When wz-GaN:Ca,Zr with 4.17% Ca and 4.17% Zr as percentages of all cation sites (no applied stress, one SQS realization with cell contents Ga44Ca2Zr2N48, uniformly poled (one domain)) is calculated with r²SCAN (remark: not checked against measurements), the piezoelectric stress constant e33 is 0.95 C m⁻², the piezoelectric stress constant e31 is -0.43 C m⁻², the piezoelectric stress constant e15 is -0.29 C m⁻² and the e31,f is -0.72 C m⁻².
When w-Al0.75Sc0.25N:Gd with Gd at 8.33% of cation sites (no applied stress, one SQS realization with cell contents Al32Sc12Gd4N48, uniformly poled (one domain)) is calculated with LDA (remark: not checked against measurements), the piezoelectric stress constant e33 is 2.57 C m⁻², the piezoelectric stress constant e31 is -0.77 C m⁻², the piezoelectric stress constant e15 is -0.34 C m⁻² and the e31,f is -2.37 C m⁻².
When Pca2_1 Hf0.5Zr0.5O2:(Al,Ce) with 12.5% Al and 6.25% Ce on the cation sublattice and 3.12% charge-compensating V_O on the O sublattice (cell and ions relaxed to zero stress, single Hf13Zr13Al4Ce2O62 SQS cell, single-domain state, 1 along the long axis, 3 along P measured from the fluorite phase) is calculated with HSE (remark: not checked against measurements; the polar phase is strongly distorted), the piezoelectric stress constant e33 is -2.50 C m⁻², the piezoelectric stress constant e31 is -3.10 C m⁻², the piezoelectric stress constant e32 is -2.87 C m⁻², the piezoelectric stress constant e15 is -0.34 C m⁻² and the piezoelectric stress constant e24 is 0.74 C m⁻².
We ran GGA-PBEsol on Pca2_1 ZrO2:(La,Ga) with 6.25% La and 6.25% Ga on the cation sublattice and 3.12% charge-compensating V_O on the O sublattice (cell and ions relaxed to zero stress, single Zr28La2Ga2O62 SQS cell, single-domain state, 1 along the long axis, 3 along P measured from the fluorite phase) (remark: not checked against measurements; the polar phase is strongly distorted) and found that its piezoelectric stress constant e33 is -0.98 C m⁻², its piezoelectric stress constant e31 is 1.70 C m⁻², its piezoelectric stress constant e32 is -2.91 C m⁻², its piezoelectric stress constant e15 is 0.00 C m⁻² and its piezoelectric stress constant e24 is 0.90 C m⁻².
When wurtzite AlN with Nd on 8.33% of the cation sites (stress-free, one quasi-random Al44Nd4N48 cell, single domain) is calculated with HSE (remark: not checked against measurements), the piezoelectric stress constant e33 is 1.55 C m⁻², the piezoelectric stress constant e31 is -0.62 C m⁻², the piezoelectric stress constant e15 is -0.38 C m⁻² and the e31,f is -1.14 C m⁻².
We ran r²SCAN on w-GaN:Sc with Sc at 33.3% of cation sites ((0001)-oriented film at +2% biaxial strain, single Ga32Sc16N48 special quasirandom structure, monodomain) (remark: not checked against measurements) and found that its piezoelectric stress constant e33 is 2.34 C m⁻², its piezoelectric stress constant e31 is -0.41 C m⁻², its piezoelectric stress constant e15 is -0.12 C m⁻² and its e31,f is -1.80 C m⁻².
When polar orthorhombic (Pca21) Hf0.5Zr0.5O2 with Sc on 3.12% of the cation sites and P on 3.12% of the cation sites (cell and ions relaxed to zero stress, single Hf15Zr15ScPO64 SQS cell, single-domain state, 1 along the long axis, 3 along P measured from the fluorite phase) is calculated with r²SCAN+rVV10 (remark: not checked against measurements), the piezoelectric stress constant e33 is -1.36 C m⁻², the piezoelectric stress constant e31 is -1.72 C m⁻², the piezoelectric stress constant e32 is -1.62 C m⁻², the piezoelectric stress constant e15 is -0.21 C m⁻² and the piezoelectric stress constant e24 is 0.65 C m⁻².
We ran r²SCAN on Pca2₁ HfO2 with 6.25% La on cation sites, compensated by vacancies on 1.56% of O sites ((111) film, -1% biaxial strain, Hf30La2O63 SQS cell, single domain, axis 1 = long axis, axis 3 ∥ P (fluorite reference)) (remark: not checked against measurements) and found that its piezoelectric stress constant e33 is -1.41 C m⁻², its piezoelectric stress constant e31 is -1.60 C m⁻², its piezoelectric stress constant e32 is -1.54 C m⁻², its piezoelectric stress constant e15 is -0.41 C m⁻² and its piezoelectric stress constant e24 is 0.58 C m⁻².
When w-Ga0.75Sc0.25N:Y with Y at 8.33% of cation sites (no applied stress, one SQS realization with cell contents Ga32Sc12Y4N48, uniformly poled (one domain)) is calculated with r²SCAN+rVV10 (remark: not checked against measurements), the piezoelectric stress constant e33 is 1.94 C m⁻², the piezoelectric stress constant e31 is -0.57 C m⁻², the piezoelectric stress constant e15 is -0.30 C m⁻² and the e31,f is -1.61 C m⁻².
We ran GGA-PBEsol on Si-doped wurtzite AlN with Si on 6.25% of cation sites and charge-compensating vacancies on 2.08% of cation sites ((0001)-oriented film at -2% biaxial strain, single Al44Si3N48 special quasirandom structure, monodomain) (remark: not checked against measurements) and found that its piezoelectric stress constant e33 is 1.25 C m⁻², its piezoelectric stress constant e31 is -0.73 C m⁻², its piezoelectric stress constant e15 is -0.50 C m⁻² and its e31,f is -1.06 C m⁻².
When Te-substituted Pca2₁ ZrO2, 6.25% of cation sites (cell and ions relaxed to zero stress, single Zr30Te2O64 SQS cell, single-domain state, 1 along the long axis, 3 along P measured from the fluorite phase) is calculated with GGA-PBEsol (remark: not checked against measurements), the piezoelectric stress constant e33 is -1.17 C m⁻², the piezoelectric stress constant e31 is -1.56 C m⁻², the piezoelectric stress constant e32 is -1.51 C m⁻², the piezoelectric stress constant e15 is -0.28 C m⁻² and the piezoelectric stress constant e24 is 0.72 C m⁻².
When polar orthorhombic (Pca21) Hf0.5Zr0.5O2 with Al on 3.12% of the cation sites and F on 1.56% of the anion sites (cell and ions relaxed to zero stress, single Zr16Hf15AlO63F SQS cell, single-domain state, 1 along the long axis, 3 along P measured from the fluorite phase) is calculated with r²SCAN (remark: not checked against measurements), the piezoelectric stress constant e33 is -1.39 C m⁻², the piezoelectric stress constant e31 is -2.12 C m⁻², the piezoelectric stress constant e32 is -1.70 C m⁻², the piezoelectric stress constant e15 is -0.39 C m⁻² and the piezoelectric stress constant e24 is 0.64 C m⁻².
We ran r²SCAN+rVV10 on polar orthorhombic (Pca21) HfO2 with Y on 12.5% of the cation sites and compensating vacancies on 3.12% of the O sites (stress-free, one quasi-random Hf28Y4O62 cell, single domain, axis 1 the long one and 3 along the polarization as counted from fluorite) (remark: not checked against measurements) and found that its piezoelectric stress constant e33 is -0.71 C m⁻², its piezoelectric stress constant e31 is -0.09 C m⁻², its piezoelectric stress constant e32 is -1.06 C m⁻², its piezoelectric stress constant e15 is 0.24 C m⁻² and its piezoelectric stress constant e24 is 0.66 C m⁻².
We ran r²SCAN on Si-substituted Pca2₁ HfO2, 6.25% of cation sites ((001) film, -1% biaxial strain, Hf30Si2O64 SQS cell, single domain, axis 1 = long axis, axis 3 ∥ P (fluorite reference)) (remark: not checked against measurements) and found that its piezoelectric stress constant e33 is -1.68 C m⁻², its piezoelectric stress constant e31 is -2.51 C m⁻², its piezoelectric stress constant e32 is -1.66 C m⁻², its piezoelectric stress constant e15 is -0.57 C m⁻² and its piezoelectric stress constant e24 is 0.84 C m⁻².
When wurtzite AlN with Lu on 16.7% of the cation sites ((0001) film at -2% biaxial strain, one quasi-random Al40Lu8N48 cell, single domain) is calculated with LDA (remark: not checked against measurements), the piezoelectric stress constant e33 is 1.47 C m⁻², the piezoelectric stress constant e31 is -0.78 C m⁻², the piezoelectric stress constant e15 is -0.50 C m⁻² and the e31,f is -1.38 C m⁻².
When Pca2₁ ZrO2 with 6.25% Mn on cation sites, compensated by vacancies on 3.12% of O sites (cell and ions relaxed to zero stress, single Zr30Mn2O62 SQS cell, single-domain state, 1 along the long axis, 3 along P measured from the fluorite phase) is calculated with r²SCAN+rVV10 (remark: not checked against measurements), the piezoelectric stress constant e33 is -1.29 C m⁻², the piezoelectric stress constant e31 is -1.30 C m⁻², the piezoelectric stress constant e32 is -1.75 C m⁻², the piezoelectric stress constant e15 is -0.18 C m⁻² and the piezoelectric stress constant e24 is 0.63 C m⁻².